Computed values

compound; case; theory; remark; result
O vacancy with added F near the Al2O3/GaN(0001) interface; 1.1 Å into the amorphous Al2O3 from interface 2, the N face, (000-1), of GaN against Al2O3; DFT-HSE06; "one site in one model; the defect moves or rebonds away from this site; not checked against measurements"; "Eb,F (positive if bound) w.r.t. interstitial F 5.2 Å into amorphous Al2O3 at EF = GaN mid-gap 3.11 eV; F passivation (binding) energy vs. interstitial F at 5.2 Å depth in amorphous Al2O3, EC − EF = 0 in GaN, positive if bound -0.10 eV"
F-decorated V_O near the interface between amorphous Al2O3 and the (-201) face of β-Ga2O3; 1.1 Å into the amorphous Al2O3 from interface 1; DFT-HSE06; "one site in one model; a lower structure may be missing; not checked against measurements"; binding energy (positive if bound) relative to interstitial F 5.2 Å into the amorphous Al2O3 (Fermi level at the VBM of β-Ga2O3) 3.77 eV